[r2SCAN+D3(BJ)] Sc2PAs in R-3m, rhombohedral, neutral V_{As}, supercell of 28 atoms: average DOS within approximately ±0.4 eV of the Fermi level = 0.233 states/eV per atom
[DFT-HSE06] Ca5GaGe2 in I4/mcm, tetragonal: average DOS within approximately ±0.4 eV of the Fermi level = 0.489 states/eV per atom
[r2SCAN+SOC] MgAg11Bi4Se16 in I-4m2, tetragonal: average DOS within approximately ±0.4 eV of the Fermi level = 0.521 states/eV per atom
[DFT-PBEsol] Cu6MoO8 in Pm-3, cubic, P_{O}, 1 out of 16: average DOS within approximately ±0.4 eV of the Fermi level = 0.560 states/eV per atom, spin polarization around the Fermi energy = -4.11 %, total spin moment m_s of the cell = 2.137 Bohr magnetons, max. atomic spin moment m_s = 0.254 Bohr magnetons
[optB86b-vdW] C15 HfFe2 in Fd-3m, cubic: average DOS within approximately ±0.4 eV of the Fermi level = 0.919 states/eV per atom, spin polarization around the Fermi energy = -12.78 %, max. atomic spin moment m_s = 1.742 Bohr magnetons
[DFT (LDA)] Rh3NiAl4 in P4/mmm, neutral Rh-on-Al antisite (8-fold site), 32-atom cell: average DOS within approximately ±0.4 eV of the Fermi level = 0.475 states/eV per atom
[EV93] Sr3Ag2In9 in C2/m, neutral H interstitial, 28-atom cell: average DOS within approximately ±0.4 eV of the Fermi level = 0.292 states/eV per atom
[SOGGA11] CaMgLaAg in P4mm, neutral La vacancy, 32-atom cell (remark: doubtful: the cell isn't fully relaxed): average DOS within approximately ±0.4 eV of the Fermi level = 0.862 states/eV per atom
[N12] Y6C2N in C2/m: average DOS within approximately ±0.4 eV of the Fermi level = 0.797 states/eV per atom
[DFT-HSE06] Sc2IrAg in P4/mmm, In substituting for Ir, 1 in 8: average DOS within approximately ±0.4 eV of the Fermi level = 0.469 states/eV per atom
[DFT-r2SCAN] Ti4Al3 in Cmmm: average DOS within approximately ±0.4 eV of the Fermi level = 0.623 states/eV per atom
[DFT-r2SCAN] BaCeI4 in C2/c, monoclinic: average DOS within approximately ±0.4 eV of the Fermi level = 0.423 states/eV per atom, spin polarization around the Fermi energy = 74.32 %, max. atomic spin moment m_s = 1.618 Bohr magnetons